Calculated properties

Q: What does ωB97M-V//ωB97X-D3(BJ) give for the gas-phase ligand exchange W(CH3)3F3 + Al(CH3)3 → W(CH3)4F2 + Al(CH3)2F (remark: not checked against measurements)?
A: The singlet TS enthalpy at 298 K with respect to the isolated reactants (step 2 of 2) is -75.9 kJ mol⁻¹.

Q: What does PW6B95-D3(BJ)//ωB97X-D3(BJ) give for the gas-phase reaction RuCp2 + Si(OH)(OSiH3)3 → RuCp(OH) + Si(OSiH3)3(cyclo[CHCHCHCHCH]) (second reactant: a molecular model of a lone silanol; surface modeled: silica) (remark: not checked against measurements; another of the model's groups binds in the highest saddle, which may lie too low)?
A: The singlet TS enthalpy at 298 K with respect to the isolated reactants (step 1 of 2) is 211.7 kJ mol⁻¹.

Q: What does r2SCAN-D4//ωB97X-D3(BJ) give for the gas-phase ligand exchange MoCp2Cl2 + AlH3 → MoHCpCl2 + AlH2Cp (remark: not checked against measurements; a lower saddle may exist)?
A: The enthalpy of the transition state at 298 K relative to the separated reactants for step 2 of 2 on the triplet pathway is -22.9 kJ mol⁻¹.

Task: estimate the PBE0-D3(BJ)//ωB97X-D3(BJ) result for RuCl₂(CO)₃ + N₂H₄ → Ru(NH₂NH)Cl(CO)₃ + HCl (gas-phase protonolysis) (remark: the same calculation in ωB97M-V missed its lab check on activation energies).
Answer: singlet TS enthalpy at 298 K with respect to the isolated reactants (step 1 of 2) -35.5 kJ mol⁻¹